Within HSE06, tetragonal SbGaO2S (P4mm) is found to have a calculated minimum direct band gap of 3.480 eV and a hole eff. mass (directional harmonic avg.) of 0.592 m_e.